Within r2SCAN+rVV10, C16H13NO7Zn in P-1, No. 2 is found to have an electron effective mass m* of 8.40 m_e.

Co2Fe7Sc3 in R-3m, No. 166 was studied in DFT (r2SCAN), where its saturation magnetisation μ_0M_s equals 1.22 T and its spin polarisation P(EF) equals -48 %.

Within r2SCAN+rVV10, BiAgGeTe3 in P21/m, No. 11 is found to have a N(EF) of 0.055 per eV per atom.

Within DFT (r2SCAN), Al3Ru4Zr in P4/mmm, No. 123 is found to have a reflectance trough wavelength of 610 nm and a reflectance at the dip of 33 %.